Calculated properties

With DFT (r2SCAN), we obtain for CsTaB2O6 [Amm2] an electronic dielectric constant of 3.25, a lowest optic-mode frequency ω_opt,min of -33 cm⁻¹, an ω_max(Γ) with LO–TO splitting of 1502 cm⁻¹, a highest principal index of refraction of 1.83 and a largest principal Born effective charge of Ta of 9.38 e.
Calculations on NbC2O4 [Cm] with DFT (r2SCAN) yield an electronic dielectric constant of 4.21.